## aluminum nitride (AlN) [P6_3mc, No. 186], beryllium on the aluminum sublattice at a threading screw dislocation with b = [0001], Burgers vector b = [0001], ξ ∥ [0001], most stable core structure found, defect spacing of 10.0 Å along the dislocation line
r²SCAN results
remark: this method missed its lab check in Si
binding energy to the dislocation in charge state -1 (positive = attractive): 2.18 eV
binding energy to the dislocation in charge state 0 (positive = attractive): 3.30 eV

## hexagonal La2O3 [P-3m1], Al on La's site next to N on O's site, charge +2, at a 4-fold site of O, C1 symmetry, local vibrational mode: the 3rd highest of 5, mainly a stretch of O-Al
RPBE at r²SCAN's lattice results
remark: its lab check passed, but had no case like this
harmonic frequency ω: 668 cm-1

## amorphous InZnO_x (In/Zn = 1/2), O atom (bonded to 1 In and 3 Zn; 3.43 Å from the defect) at interstitial H (charge -1; as a hydroxyl; nearest metals Zn at 2.5 Å, Zn at 2.7 Å, In at 2.8 Å, Zn at 2.8 Å and In at 3.1 Å)
r²SCAN results
remark: not checked against measurements; a learned potential made the glass; it may ionize in a larger cell; metals trap two of the electrons, and in HSE06 such forms are almost never as stable as charge +1; includes a lasting rearrangement of the glass; without the cell's charged background, about 0.2 eV higher per unit of positive charge; with the core hole its sign may differ
O 1s XPS binding energy shift (initial-state approximation) referenced to the mean of all O sites in the defect-free film: 0.00 eV
ΔE_B(O 1s, initial state) with respect to the same site in the defect-free cell: 0.03 eV

## Ti3SiC2 [P63/mmc], Mg migration by the interstitial mechanism
optB86b-vdW on r²SCAN geometries results
remark: not checked against measurements; a lower, disordered structure isn't counted
migration barrier within the (001) plane: 0.10 eV
solution energy at the highest saddle point, relative to bulk Mg: 2.77 eV